DFT results

Calculations on rhombohedral Zr2NS in R-3m with SevenNet-0 (machine-learned potential) yield an elastic stiffness c44 of 54.18 GPa, a polycrystalline Poisson's ratio ν (Hill average) of 0.339, an isotropic aggregate VP of 6.148 km/s, an isotropic aggregate VS of 3.036 km/s and a Debye temperature from elastic constants of 408.3 K.
With SevenNet-0 (machine-learned potential), we obtain for rhombohedral NaAuC2N2 in R-3 an elastic stiffness c44 of 6.60 GPa, a polycrystalline Poisson's ratio ν (Hill average) of 0.339, an isotropic aggregate VP of 2.895 km/s, an isotropic aggregate VS of 1.430 km/s and a Debye temperature from elastic constants of 180.3 K.
Calculations on trigonal magnesium cobalt oxide (MgCo3O4) in P3m1 with MACE-MPA-0 (machine-learned potential) (remark: not the ground state) yield an elastic stiffness c44 of 46.43 GPa.
With DFT-PBE, we obtain for rhombohedral HgAsSe2 in R-3m an elastic stiffness c44 of -10.13 GPa.
Calculations on rhombohedral sodium bismuth oxide (NaBiO2) in R-3m with MACE-MPA-0 (machine-learned potential) yield an elastic stiffness c44 of 22.33 GPa, a polycrystalline Poisson's ratio ν (Hill average) of 0.282, an isotropic aggregate VP of 3.826 km/s, an isotropic aggregate VS of 2.107 km/s and a Debye temperature from elastic constants of 279.2 K.
Calculations on cubic lithium silver sulfide (LiAgS) in F-43m with DFT-PBEsol yield an elastic stiffness c44 of 23.96 GPa, a polycrystalline Poisson's ratio ν (Hill average) of 0.335, an isotropic aggregate VP of 4.395 km/s, an isotropic aggregate VS of 2.188 km/s and a Debye temperature from elastic constants of 283.7 K.
Calculations on tetragonal Al5P4As in I-4m2 with PET-OMAD-S (machine-learned potential) yield an elastic stiffness c44 of 53.86 GPa, a polycrystalline Poisson's ratio ν (Hill average) of 0.280, an empirically estimated Vickers hardness of 6.218 GPa, an isotropic aggregate VP of 7.128 km/s, an isotropic aggregate VS of 3.943 km/s and a Debye temperature from elastic constants of 474.6 K.
Calculations on trigonal Al2PAs in P3m1 with PET-MAD-S 1.6 (machine-learned potential) yield an elastic stiffness c44 of 35.85 GPa, a polycrystalline Poisson's ratio ν (Hill average) of 0.253, an empirically estimated Vickers hardness of 6.636 GPa, an isotropic aggregate VP of 6.600 km/s, an isotropic aggregate VS of 3.794 km/s and a Debye temperature from elastic constants of 449.5 K.
With PET-OMat-S (machine-learned potential), we obtain for rhombohedral Co2Ni2Ru intermetallic in R-3m (remark: not the ground state) an elastic stiffness c44 of 93.53 GPa, a polycrystalline Poisson's ratio ν (Hill average) of 0.268, an isotropic aggregate VP of 5.885 km/s, an isotropic aggregate VS of 3.316 km/s and a Debye temperature from elastic constants of 484.9 K.
With PET-MAD-S 1.6 (machine-learned potential), we obtain for trigonal Al4AsSb3 in P3m1 an elastic stiffness c44 of 24.56 GPa.
With DFT-PBEsol, we obtain for trigonal Hg2SSe in P3m1 (remark: doubtful) an elastic stiffness c44 of 12.12 GPa, a polycrystalline Poisson's ratio ν (Hill average) of 0.383, an isotropic aggregate VP of 3.063 km/s, an isotropic aggregate VS of 1.333 km/s and a Debye temperature from elastic constants of 148.9 K.
With MACE-MPA-0+D3(BJ) (machine-learned potential), we obtain for tetragonal ZrSiS in P4/nmm an elastic stiffness c44 of 110.5 GPa, a polycrystalline Poisson's ratio ν (Hill average) of 0.216, an isotropic aggregate VP of 7.783 km/s, an isotropic aggregate VS of 4.683 km/s and a Debye temperature from elastic constants of 608.2 K.
With PET-OMat-S (machine-learned potential), we obtain for TaP in P-6m2 an elastic stiffness c44 of 192.6 GPa.
Calculations on trigonal Sn3S2Se in P-3m1 (on the lattice of Cd3S2Se) with DFT-PBEsol yield an elastic stiffness c44 of 87.45 GPa, a polycrystalline Poisson's ratio ν (Hill average) of 0.390, an isotropic aggregate VP of 4.758 km/s, an isotropic aggregate VS of 2.022 km/s and a Debye temperature from elastic constants of 248.6 K.
Calculations on trigonal Fe3Co2Pd intermetallic in P-3m1 with SevenNet-0 (machine-learned potential) yield an elastic stiffness c44 of 31.85 GPa, a polycrystalline Poisson's ratio ν (Hill average) of 0.338, an isotropic aggregate VP of 4.886 km/s, an isotropic aggregate VS of 2.416 km/s and a Debye temperature from elastic constants of 351.3 K.
With DFT-PBEsol, we obtain for CsCl-type ScCu an elastic stiffness c44 of 53.03 GPa, a polycrystalline Poisson's ratio ν (Hill average) of 0.307, an isotropic aggregate VP of 5.364 km/s, an isotropic aggregate VS of 2.828 km/s and a Debye temperature from elastic constants of 369.6 K.